Computed values

Task: estimate the rev-vdW-DF2 result for SiOCH(CH2N(CH3)2)(CH3) adsorbed on a silicon-terminated NiSi2(111) slab.
Answer: r(C–O) within the adsorbate 1.47 angstrom and r(O–Si) within the adsorbate 1.98 angstrom

Q: What does rev-vdW-DF2 give for CH3C(CH2)OH adsorbed on Al/Co-terminated CoAl(110)?
A: The r(C–O) within the adsorbate is 1.47 angstrom.

Task: estimate the rev-vdW-DF2 result for Al(CH3CH(CH3)O)(N(CH3)2) adsorbed on Al-terminated γ-TiAl(110).
Answer: r(C–O) within the adsorbate 1.45 angstrom, r(Al–N) within the adsorbate 1.94 angstrom and r(C–N) within the adsorbate 1.48 angstrom